[PET-MAD-S 1.6 (machine-learned potential)] CaHgBr2 (R-3m): elastic constant C44 = 1.01 GPa, Poisson's ratio (Hill average) = 0.261, longitudinal speed of sound in a polycrystal = 1.619 km/s, transverse speed of sound in a polycrystal = 0.921 km/s, elastic Debye temperature = 90.71 K
[DFT-LDA] InSbS4 (No. 10), -1.5% [010] uniaxial strain: calculated smallest direct gap = 0.617 eV
[PET-MAD-S 1.6+D3(BJ) (machine-learned potential)] calcium chloride iodide (CaICl) (No. 12): volume = 34 Å³ per atom
[MS0] In3BAs4 (No. 25): volume = 24 Å³ per atom
[HSEsol] Al4NAs3 (Amm2), +3% biaxial strain in the (010) plane: lowest optical phonon at the zone centre (negative if imaginary) = -146.3 cm⁻¹
[HSE12s] Zr2S (P-3m1): lowest optical phonon at the zone centre (negative if imaginary) = 134.9 cm⁻¹
[HSE12s] Cs2RuBrCl5 (I4mm) (remark: doubtful: the run may have ended in a false, metastable or unconverged electronic or spin state): calculated band gap = 0.0 eV
[PET-OMat-S (machine-learned potential)] Pb3MgZnTe5 (R3m) (remark: without LO-TO splitting): top optical phonon = 204 cm⁻¹